orthorhombic Ti3TaCo4Al4 (Pmm2, orthorhombic), biaxial ε_∥ = +1%, (001) plane by OFR2 → density of states within about 0.4 eV of the Fermi level 1.010 states/eV per atom
orthorhombic PtNi7B4 (Cmm2, orthorhombic) by r2SCAN → bulk modulus 275 GPa
cubic perovskite PbHfO3 by WC (remark: doubtful) → hole mass (harmonic mean over directions) 0.468 m_e
monoclinic HfTaNb4B8 (C2/m, monoclinic), biaxial ε_∥ = +1.5%, (001) plane by r2SCAN → lattice constant a 4.650 Å, lattice constant b 14.32 Å, lattice constant c 4.556 Å, density 8.960 g/cm³, mean distance to the nearest neighbour 2.094 Å, shortest distance from Ta to its first shell of neighbours 2.458 Å
monoclinic Cd4Mg2SeTe5 (Cm, monoclinic) by r2SCAN → formation energy -0.77 eV per atom
trigonal CdHgZnS3 (P3m1, trigonal) by GW (G₀W₀@LDA) → calculated smallest direct gap 1.170 eV
monoclinic CsCrSb2S7 (C2, monoclinic) by HSE06 → largest spin moment on one atom 2.970 μB
hexagonal RbTlSc2S4 (P-6m2, hexagonal) by HSE06 → calculated band gap 2.18 eV